1. orthorhombic MnRu6Si5 (space group Cmmm, #65): r2SCAN meta-GGA calculated band gap Eg 0.00 eV
2. rhombohedral As24CuGa31Sb8 (space group R3m, #160): r2SCAN+rVV10 total magnetic moment per atom 0.00 μ_B/atom